Ti4GaC3 (P63/mmc) (+1% biaxial strain in the (0001) plane) was studied in PBEsol, where its density of states within about 0.4 eV of the Fermi energy equals 0.261 states/eV per atom, its elastic strain energy equals 3.175 meV/atom and its mean biaxial stress (tension positive) equals 4.371 GPa. CrSn12 (Im-3) was studied in LDA, where its density of states within about 0.4 eV of the Fermi energy equals 0.546 states/eV per atom, its spin polarization near the Fermi level equals 2.18 % and its maximum local spin moment equals 3.569 Bohr magnetons. Within r2SCAN, Ir3Fe (Cmcm) (+2% (001) biaxial strain) is found to have a density of states within about 0.4 eV of the Fermi energy of 0.867 states/eV per atom and a maximum local spin moment of 3.082 Bohr magnetons. TaTi2Mo13 (P4/mmm) was studied in r2SCAN (remark: doubtful), where its density of states within about 0.4 eV of the Fermi energy equals 0.561 states/eV per atom. ordered TaSnS3.5Se0.5 (P3m1) (at 2 GPa) was studied in HSE06+D3(BJ), where its density of states within about 0.4 eV of the Fermi energy equals 0.228 states/eV per atom. Within PBEsol, Sn6Ge5Si (P3m1) (-2.4% (0001) biaxial strain) is found to have a density of states within about 0.4 eV of the Fermi energy of 0.224 states/eV per atom and a mean biaxial stress (tension positive) of -2.482 GPa. Within HSE06, Nb11Mo (Immm) (in the V11Mo lattice) (remark: doubtful: it relaxed to a cell whose proportions differ from the given one's by over 8%) is found to have a density of states within about 0.4 eV of the Fermi energy of 0.676 states/eV per atom. Within BEEF-vdW, Hf3TiTa4Si4 (Amm2) (-1% uniaxial strain along [010]) is found to have a density of states within about 0.4 eV of the Fermi energy of 0.509 states/eV per atom, an elastic strain energy of 1.945 meV/atom and a uniaxial stress (+ tensile, − compressive) of -3.533 GPa.